Crystal & Case & Method & Remark & Result \\
\hline
2×1-reconstructed Si(100) with each dimer atom terminated by one H & reaction Si-H* + SiMe3(NEt2) → Si-SiMe3* + HNEt2 (ligand exchange on a hydrogen-ended surface), 1.18 nm² cell & ωB97M-V//r²SCAN+rVV10 & not checked against measurements & adsorption energy before reaction, E(adsorbed) − E(separated) -0.69 eV; reaction energy from separated reactants to separated products 0.07 eV; ΔE$_{rxn}$ from the separated reactants to the adsorbed products, prior to desorption -0.32 eV; ΔE$_{des}$ of the gaseous product 0.38 eV \\
amorphous SiO2 with 4.1 OH per nm² & reaction O-H* + SiMe(OMe)3 → O-SiMe(OMe)2* + MeOH (first ligand exchange), 1.45 nm² cell & RPBE//r²SCAN+rVV10 & not checked against measurements; one patch of a glass that a learned potential made & E(pre-reaction complex) − E(surface) − E(gas-phase reactant) 0.13 eV; reaction energy from separated reactants to separated products -0.26 eV; ΔE from infinitely separated reactants to infinitely separated products for the best of the sites tested -0.28 eV; energy of the adsorbed products relative to the separated reactants, prior to desorption -0.25 eV; energy required to desorb the gaseous product -0.01 eV \\